Calculated properties

With HSE06 (partly with r2SCAN force constants) + T-matrix and Boltzmann transport, we obtain for Cl replacing O (ClO) in B1 MgO ([defect] = 1×10²⁰ cm⁻³, q = +1, ignoring scattering from mobile carriers) (remark: the same calculation in r2SCAN missed its lab check on dopants that give free carriers; the defect's scattering is probably a little low) a 200 K lattice thermal conductivity of 68.3 W/mK, a 400 K lattice thermal conductivity of 33.3 W/mK and a 600 K lattice thermal conductivity of 21.7 W/mK.

With PBEsol (partly with r2SCAN force constants) + T-matrix and Boltzmann transport, we obtain for C on B's site in zinc-blende BP (F-43m) (neutral, 1 unpaired electron, 1e20 defects/cm³) (remark: the same calculation in r2SCAN missed its lab check; leaves out scattering by the defect's spin or reorientation; from a small supercell, whose images affect the defect strongly; sensitive to a small gap between the defect's levels) a 200 K lattice thermal conductivity of 799 W/mK, a 400 K lattice thermal conductivity of 300 W/mK and a 600 K lattice thermal conductivity of 185 W/mK.

Calculations on Co replacing Al (CoAl) in zinc-blende AlP (F-43m, cubic) (defect conc. 1E20/cm3, q = -1, 3 unpaired e⁻, excl. free-carrier scattering) with HSE06 (partly with r2SCAN force constants) + T-matrix and Boltzmann transport (remark: the same calculation in r2SCAN missed its lab check on dopants that give free carriers; the defect's scattering is probably a little low; leaves out scattering by the defect's spin or reorientation) yield a 200 K lattice thermal conductivity of 95.0 W/mK, a 400 K lattice thermal conductivity of 49.4 W/mK and a 600 K lattice thermal conductivity of 33.7 W/mK.

Calculations on Sn replacing Zn (SnZn) in rhombohedral ZnInGaO4 (R3m, rhombohedral) (ordered host, defect charge +2, defect density 1E20/cm³, carrier scattering of phonons omitted, direction-averaged) with r2SCAN + T-matrix and Boltzmann transport (remark: this method missed its lab check on dopants that give free carriers; the defect's scattering is probably a little low; the real, disordered material conducts heat much less well) yield a 200 K lattice thermal conductivity of 35.4 W/mK, a 400 K lattice thermal conductivity of 15.6 W/mK and a 600 K lattice thermal conductivity of 10.1 W/mK.